Computed values

Formula & Symmetry & System & Method & Remark & Result \\
\hline
TiMnRhSi & F-43m & - & LDA & - & formation enthalpy -0.8 eV atom⁻¹ \\
TaNb2Sb3 & Imm2 & - & PBEsol & without LO-TO splitting & highest Γ-point phonon frequency 244 1/cm \\
HfNbC2 & P-6m2 & - & MACE-MPA-0 (machine-learned potential) & - & bulk elastic modulus 246 GPa \\
Tl2AlH5 & P4/mmm & - & evGW0@r2SCAN & - & computed band gap E_g 2.3 eV \\
Ca4GaSb & P4/mmm & - & r2SCAN & - & density of states N(E) averaged over approximately E_F ± 0.2 eV 0.271 states/eV per atom \\
TiAuZn & P-3m1 & fixed TiRhZn cell & r2SCAN & - & bulk resistivity at room temperature 22 μΩ-cm \\
ordered Mg0.5Hg0.5SnAs1.5P0.5 & P1 & - & HSE06 & - & average volume per atom 27 Å^3/atom \\
TiNbMo4 & F-43m & - & HSE06 & - & formation enthalpy 0.0 eV atom⁻¹ \\
Al4NP3 & Amm2 & - & PET-OMat-S+D3(BJ) (machine-learned potential) & - & G_H 49.69 GPa; Young's modulus E in the Hill approximation 127.3 GPa; Voigt-Reuss-Hill Poisson ratio ν_VRH 0.281; empirically estimated Vickers hardness 7.503 GPa; longitudinal wave velocity of the polycrystalline aggregate 7.969 km s⁻¹; isotropic aggregate V_S 4.398 km s⁻¹ \\
Zn2Cu & P4/nmm & - & HSE06 & - & density of states N(E) averaged over approximately E_F ± 0.2 eV 0.186 states/eV per atom \\
MnRh2 & C2/m & - & r2SCAN & not the ground state & computed band gap E_g 0.0 eV \\
TiSeTe & P63mc & - & HSE06+D3(BJ) & - & density of states N(E) averaged over approximately E_F ± 0.2 eV 0.307 states/eV per atom \\